Calculated properties

trivalent silicon defect (neighbors: 2 Ge + 1 Si) near the interface of Si-lattice-matched strained Si0.75Ge0.25(001) with a HfO2-on-SiO2 dielectric, 0.6 Å into the Si0.75Ge0.25 from interface 4, the lower (001) face of Si0.75Ge0.25 against SiO2, total charge 0, reaction: Si• + H2 → Si-H + H by DFT-r2SCAN (remark: one path at one site in one model; the released atom ends up bonded, not free; an end point may not be fully relaxed; the path dips below its end; the same calculation in HSE06 missed its lab check) -> energy of the final state relative to the neutral dangling bond alone and H2 in the gas 0.86 eV
amorphous InGaO_x (In/Ga = 1/2), O atom (bonded to 1 In and 2 Ga at 1.82 to 2.12 Å), defect-free quenched configuration #1 by LAK on r2SCAN geometries (remark: such values missed their lab check; a learned potential made the glass) -> quadrupole coupling C_Q of ¹⁷O 4.76 MHz
(111) face of bare gold, ordered monolayer of the phosphonic acid C4H11O3P (R-PO(OH)2 → RPO3H* + ½ H2, R = butyl) by BEEF-vdW on rev-vdW-DF2 geometries (remark: not checked against measurements; without the herringbone reconstruction; a small difference, which magnifies errors) -> reaction energy per added molecule (on going from 3.43 to 3.92 per nm², negative if favourable) 0.2 eV, reaction energy per added molecule (on going from 3.92 to 4.58 per nm², negative if favourable) -0.2 eV
gas-phase reaction MoOBr3 → MoBr3 + O by CCSD(T)//PBE0-D3(BJ) (remark: not checked against measurements) -> reaction enthalpy at 298 K 592.0 kJ/mol
single Zr atom on freestanding 1H-TaS2 monolayer with one S vacancy in the top S layer by rev-vdW-DF2 (remark: the same calculation in r2SCAN+rVV10 missed its lab check) -> binding energy (at its deepest site, against the free atom, positive if bound) 6.82 eV, energy relative to the free atom (at the transition state for passing through) -4.51 eV, energy relative to bulk Zr (at its deepest site) -0.47 eV, energy relative to bulk Zr (at the transition state for passing through) 1.85 eV, energy relative to an adatom on the pristine sheet (at its deepest site) 0.65 eV, energy relative to an adatom on the pristine sheet (at the transition state for passing through) 2.97 eV
gas-phase dissociative electron attachment e⁻ + OtBu → Me2CO + CH3⁻, parent molecule: tert-butoxyl radical by CCSD(T)//ωB97X-D3(BJ) (remark: not checked against measurements) -> thermochemical threshold energy at 0 K 0.02 eV
amorphous InGaZnO4 cooled from the melt at 3 K/ps, O atom (neighbours Ga at 1.85 Å (which has 4 O), In at 2.06 Å (5 O), In at 2.26 Å (5 O); 3.21 Å from the defect) at an O vacancy (charge 0; the missing O was bonded to 3 In and 1 Zn; nearest metals Zn at 1.7 Å, In at 1.8 Å, In at 2.6 Å, In at 3.1 Å and In at 3.3 Å) by LAK ΔSCF on r2SCAN geometries (remark: not checked against measurements; a learned potential made the glass) -> core-level O 1s binding-energy shift (relative to its element's mean in the defect-free film) -0.18 eV
gas-phase dissociative ionization e⁻ + AlMe(O2CH) → AlMe⁺ + O2CH + 2 e⁻ by CCSD(T)//ωB97X-D3(BJ) (remark: not checked against measurements) -> thermochemical threshold energy at 0 K 12.15 eV
amorphous In-Ga-Zn oxide (In:Ga:Zn = 3:2:1), O atom (bonded to 2 In, 1 Ga and 1 Zn; to 1 In, 1 Ga and 1 Zn without the defect; 3.35 Å from the defect) at an O vacancy holding one H (charge -1; as H on metal; the missing O was bonded to 2 In, 1 Ga and 1 Zn; nearest metals Ga at 2.1 Å, In at 2.1 Å, Zn at 2.4 Å, In at 2.5 Å and In at 3.6 Å) by LAK on r2SCAN geometries (remark: such values missed their lab check; a learned potential made the glass; metals trap two of the electrons, and in HSE06 such forms are almost never as stable as charge +1; includes a lasting rearrangement of the glass) -> quadrupole coupling C_Q of ¹⁷O 3.17 MHz
H atom transfer from adsorbed CH2CHC to the Si-terminated (112) surface of tetragonal MoSi2, leaving CHCHC* by optB88-vdW//rev-vdW-DF2 (remark: not checked against measurements) -> reaction energy (each species adsorbed separately) 0.05 eV
reaction cyclo[CH(SiCl)CHCHCHCH]* → cyclo[CH(Si)CHCHCHCH]* + Cl* on Si/Ti-terminated C54-TiSi2(131) (axes a < b < c) by rev-vdW-DF2 (remark: this method missed its lab check; the barrier may be too low, as DFT didn't follow the whole path) -> activation barrier from the adsorbed reactant 0.41 eV
a free-standing (110) film of 2 cation layers cut from tetragonal (P42/nmc) Hf0.5Zr0.5O2, indexed on a 3.6 × 3.6 × 5.2 Å cell, Hf and Zr in alternate planes, bare, held to its symmetry by r2SCAN+rVV10 (remark: not checked against measurements; keeps its phase only while its symmetry is held; the k-mesh can miss a band edge) -> ionisation energy (mean of both faces) 7.09 eV, electron affinity (mean of both faces) 5.58 eV, calculated band gap (counting any surface states) 1.51 eV
tungsten silicide [I4/mmm], Mo replacing W, chemical-potential range limited by precipitation of the pure elements or by vacancies forming spontaneously, without other compounds as competing phases by DFT-r2SCAN (remark: not checked against measurements; may not be converged with the cell's size) -> solution energy (W-rich, Mo from bulk Mo) -0.49 eV, solution energy (Si-rich, Mo from bulk Mo) -1.42 eV
non-crystalline SiO2 with 4.1 surface OH groups per square nanometer, trichloro(cyclopentadienyl)hafnium adsorbed on a full inhibitor layer of bis(dimethylamino)dimethylsilane (bound by SiMe2(NMe2)2 + H* → SiC4H12N* + C2H7N; 2.1 per nm²), 1.45 nm² supercell, gas pressure 10 Pa by transition-state theory on r2SCAN+rVV10 (remark: not checked against measurements; one patch of a glass that a learned potential made; the slab has a lower form; with estimated vibrations) -> log10 of the equilibrium fractional coverage by the intact molecule, ignoring reactions (250 °C) -7.4
wet-etch step in which aqueous OH⁻ breaks the Si-O bond of the SiO2 cluster model SiF3-OSiF3, 3 extra explicit H2O, [etchant] = 1 M, associative pathway by ωB97M-V/C-PCM//B3LYP-D4 (remark: this method missed its lab check) -> Gibbs energy of the reactant complex relative to the separated reactants (25 °C) 49.9 kJ/mol, Gibbs energy of the intermediate relative to the separated reactants (adduct, 25 °C) -105.1 kJ/mol, Gibbs energy of the second transition state relative to the separated reactants (Si-O breaks, 25 °C) -59.3 kJ/mol, Gibbs energy of the product complex relative to the separated reactants (25 °C) -101.8 kJ/mol
bare W(110), reaction Mo(NtBu)2(NMe2)2 → Mo(NtBu)2(NMe2)* + NMe2* (Mo(NtBu)2(NMe2)2 = bis(tert-butylimido)bis(dimethylamido)molybdenum) at a full inhibitor layer of acetic acid (bound by AcOH → C2H3O2* + ½ H2; 7.4 per nm²), 1.48 nm² cell by optB88-vdW//r2SCAN+rVV10 (remark: not checked against measurements; from a constrained structure, not a true saddle; the inhibitors move aside, over an unknown barrier) -> transition-state energy (relative to the separated reactants) 6.67 eV, activation barrier (from the adsorbed state) 7.57 eV, shift of the transition-state energy by the inhibitor (inhibited less uninhibited surface, each at its best site) 11.46 eV
reaction SiH2I2* → SiHI2* + H* on Si-terminated CoSi2(111) precovered with 4.0 (Cp) per nm², in-plane cell area 1.49 nm² by r2SCAN+rVV10//rev-vdW-DF2 (remark: the same calculation in rev-vdW-DF2 missed its lab check on clean surfaces' barriers; the layer rearranges into a higher form than its reference, and a lower one may exist) -> reverse activation barrier from the separately adsorbed products 0.77 eV
the gas-phase ion-pair formation e⁻ + GeH(OMe)3 → GeH(OMe)2⁻ + OCH3⁺ (rearranged) + e⁻ by B2GP-PLYP-D3(BJ)//ωB97X-D3(BJ) (remark: not checked against measurements) -> thermochemical threshold energy at 0 K 9.07 eV
interstitial oxygen in amorphous indium gallium zinc oxide (In:Ga:Zn = 1:3:2), site hosting a peroxide anion at net defect charge 0, cation–O distances 1.87 Å (Ga) and 2.03 Å (Zn) for one atom, 2.13 Å (Zn) and 2.20 Å (In) for the other by DFT-r2SCAN (remark: a learned potential made the glass; not checked against measurements, and a related check on crystals missed; a single hole may be bound too weakly; one site in one model; includes a lasting rearrangement of the glass) -> effective correlation energy U -0.51 eV
breakdown of Rh(C2H4)F5 already adsorbed on rhodium (111) into RhF5* and C2H4* by harmonic transition-state theory on r2SCAN+rVV10//rev-vdW-DF2 (remark: the same calculation in rev-vdW-DF2 missed its lab check on barriers; the energy of spin polarization is rev-vdW-DF2's; the slab's lower magnetic state isn't used) -> log10 of the forward rate constant in s⁻¹ (200 °C) -0.7, log10 of the forward rate constant in s⁻¹ (300 °C) 2.0, log10 of the forward rate constant in s⁻¹ (400 °C) 3.9, log10 of the backward rate constant in s⁻¹ (300 °C, per site at unit coverages) -4.7
amorphous HfO2 with 6.7 OH per nm², (cyclopentadienyl)tris(dimethylamido)hafnium adsorbed on a full inhibitor layer of HCOOH (bound by HCOOH + OH* → CHO2* + H2O; 6.7 per nm²), less one molecule per cell,, 1.19 nm² cell, gas at 10 Pa by transition-state theory on rev-vdW-DF2//r2SCAN+rVV10 (remark: not checked against measurements; one patch of a glass that a learned potential made; with estimated vibrations) -> log10 of the equilibrium fractional coverage by the intact molecule, ignoring reactions (250 °C) -8.0
process TiF2Cl(g) + e⁻ → TiF2(g) + Cl⁺(g) + 2e⁻ by r2SCAN-D4//ωB97X-D3(BJ) (remark: not checked against measurements) -> thermochemical threshold energy at 0 K 17.95 eV
dissociation of adsorbed IrH(PF3)2 into adsorbed Ir(PF3)2 and H on Ir(111) by harmonic transition-state theory on RPBE//rev-vdW-DF2 -> log10 of the forward rate constant in s⁻¹ (200 °C) 10.9, log10 of the forward rate constant in s⁻¹ (300 °C) 11.3, log10 of the forward rate constant in s⁻¹ (400 °C) 11.5, log10 of the backward rate constant in s⁻¹ (300 °C, per site at unit coverages) 11.9
gaseous RhCp(PMe3), name: (cyclopentadienyl)(trimethylphosphine)rhodium by ωB97X-D3(BJ) (remark: a ground state's spin is unsure) -> zero-point energy 5.425 eV